First-principles data

crystal, system, method, remark, oxygen-17 quadrupolar coupling C_Q [MHz]
a-InGaZnO4 model prepared by cooling at 3 K/ps, "O atom (bonded to 2 In and 2 Zn at 1.91 to 2.26 Å), defect-free quenched configuration #8", r²SCAN with semicore states, such values missed their lab check; a learned potential made the glass, -1.78